Calculations on CsKAl₂Pb₂ (P4mm) with r²SCAN yield a volumetric mass density of 5.077 g/cc, an avg. NN distance rNN of 3.149 Å, an a-axis length of 4.698 Å, a cell length c of 9.490 Å and a mean distance d_avg of the 4 nearest atoms from the Al site of 2.923 Å.
With GGA-PBEsol, we obtain for Mn₃CoIn₄ (P4/mmm) a volumetric mass density of 8.879 g/cc, an avg. NN distance rNN of 2.755 Å, an a-axis length of 2.962 Å, a cell length c of 14.56 Å and an average distance from the In site to its first coordination shell of 2.855 Å.
Calculations on Cd₂GeS₄ (I4̄2m) with r²SCAN yield a volumetric mass density of 3.970 g/cc, an avg. NN distance rNN of 2.314 Å, an a-axis length of 5.986 Å, a cell length c of 9.938 Å and a mean distance d_avg of the 3 nearest atoms from the S site of 2.439 Å.
With r²SCAN, we obtain for Tl₃Bi (P6₃/mmc) a volumetric mass density of 9.870 g/cc, an avg. NN distance rNN of 3.289 Å, an a-axis length of 5.608 Å, a cell length c of 10.16 Å and an average distance from the Tl site to its first coordination shell of 3.586 Å.
Calculations on TiAlCu₃ (R3̄m) (R-3m order with 57% unlike pairs) with r²SCAN yield a volumetric mass density of 6.702 g/cc, an avg. NN distance rNN of 2.469 Å, an a-axis length of 4.193 Å and a cell length c of 25.92 Å.
Calculations on NiLi₈ (I4/mmm) with GGA-PBEsol yield a volumetric mass density of 1.268 g/cc, an avg. NN distance rNN of 2.654 Å, an a-axis length of 8.555 Å, a cell length c of 4.088 Å and a mean distance d_avg of the 12 nearest atoms from the Li site of 2.886 Å.
With r²SCAN+D3(BJ), we obtain for C₁₀H₆Cl₂AgI₄N₂ (P1̄) a volumetric mass density of 3.114 g/cc, an avg. NN distance rNN of 1.463 Å, an a-axis length of 6.675 Å, a unit cell dimension b of 8.661 Å, a cell length c of 8.922 Å and a mean distance d_avg of the 2 nearest atoms from the Ag site of 2.186 Å.
Calculations on Zr₄PdNi (I422) with r²SCAN yield a volumetric mass density of 7.621 g/cc, an avg. NN distance rNN of 2.758 Å, an a-axis length of 6.599 Å, a cell length c of 5.303 Å and a mean distance d_avg of the 10 nearest atoms from the Pd site of 2.779 Å.
Calculations on In₂AlGa₃Se₆ (P1̄) (P-1 order with 40% unlike pairs) with rev-vdW-DF2 yield a volumetric mass density of 4.909 g/cc, an avg. NN distance rNN of 2.510 Å, an a-axis length of 7.744 Å, a unit cell dimension b of 8.589 Å and a cell length c of 10.79 Å.
Calculations on Y₂Pt₁₀Cd₃Ga (Amm2) with r²SCAN yield a volumetric mass density of 15.47 g/cc, an avg. NN distance rNN of 2.780 Å, an a-axis length of 5.860 Å, a unit cell dimension b of 5.864 Å, a cell length c of 15.84 Å and a mean distance d_avg of the 12 nearest atoms from the Cd site of 2.861 Å.
With GGA-PBEsol, we obtain for Pt6NiBi (P4/mmm) a volumetric mass density of 19.04 g/cc, an avg. NN distance rNN of 2.719 Å, an a-axis length of 3.946 Å, a cell length c of 8.057 Å and a mean distance d_avg of the 12 nearest atoms from the Pt site of 2.811 Å.
Calculations on Y₃PbC (Pm3̄m) (-1.6% biaxial strain in the (110) plane) with r²SCAN yield a volumetric mass density of 6.991 g/cc, an avg. NN distance rNN of 2.627 Å, a distance from yttrium to the closest atom in its first coordination shell of 2.415 Å, a longest Y bond length in the first coordination shell of 2.445 Å and an ε⊥ (normal to the (110) plane) of 0.829 %.